crystal; space group; system; method; remark; result; experiment
BiLa2SbO4Te2; Amm2, no. 38; -; TM; -; formation energy from the elements -2.06 eV/atom; -
NaNiO2; Pmmn; (100) surface, 11.2 Å film; mBEEF; doubtful: it includes the strain energy of another functional's geometry; surface formation energy 1.55 J m-2; -
In8Mg; I4/mmm, no. 139; -; HSE06; -; calculated VBM–CBM gap 0.00 eV; -
Ag7AuGe2Sb; Cm; -; PET-OMAD-S (machine-learned potential); -; formation energy from the elements 0.05 eV/atom; -
Sr2SeBr2; R-3m, no. 166; -; PET-OMat-S+D3(BJ) (machine-learned potential); -; average volume per atom 33.7 Å³/atom; -
VBaS3(110) surface; C2221, no. 20; 22.9-Å-thick slab; HSE06; -; calculated VBM–CBM gap 1.36 eV; -
alpha-PbO2; -; -; HISS; -; "calculated widest band gap in the vicinity of the Fermi level 0.816 eV; calculated E_gap (HOMO-LUMO) 0.816 eV"; PbO2 (β, P42/mnm): optical gap = 1.7 eV
Mg7In; P-6m2; -; LDA; -; formation energy from the elements -0.04 eV/atom; -
VAgK2S4; C2/c, no. 15; neutral vanadium-on-Ag antisite, vs. pure elements, 32 atoms/cell; r2SCAN+SOC; doubtful: it includes the strain energy of another functional's geometry; defect formation energy -1.58 eV; -
W3Ta3B4; C2, no. 5; point defect V_B⁰ (site 3 of 3), vs. pure elements, 30 atoms/cell; HSE06; doubtful: it includes the strain energy of another functional's geometry; defect formation energy 2.42 eV; -
ZnInScSe3(100) surface; P21/m, no. 11; 14.6-Å-thick slab; HSE06; -; electron affinity (EA) 3.51 eV; -
Sn3CuAg11Sb; Pmm2, no. 25; point defect Cd_Ag (site 6 of 6), substitution level 1/22; optB88-vdW; -; density of states within about 0.4 eV of the Fermi energy 0.260 states/eV per atom; -
CoZr2Sc(110) surface; Pnma, no. 62; 7.6-Å-thick slab; HSE06; doubtful: it includes the strain energy of another functional's geometry; surface formation energy 1.77 J m-2; -
CuNiCoSi; F-43m, no. 216; point defect Ir_Co, substitution level 1/8; PBEsol; -; density of states within about 0.4 eV of the Fermi energy 0.597 states/eV per atom; -
Ag6Au2Sb(010) surface; Immm, no. 71; 4.3-Å-thick slab; HISS; doubtful: it includes the strain energy of another functional's geometry; surface formation energy 0.87 J m-2; -
Ni6PtGe; P-6m2, no. 187; -; PBEsol+DMFT; -; "max. long-lived d moment (PM state) 0.217 μB; largest equal-time local magnetic moment of any d shell 1.030 μB"; -